| crystal | space group | case | theory | electron work function [eV] |
|---|---|---|---|---|
| Ti11RhB24 (titanium rhodium boride) | #166 | (10-11) face | r²SCAN | 4.64 |
| TiNb2N (titanium niobium nitride) | #129 | (110) face | r²SCAN | 3.97 |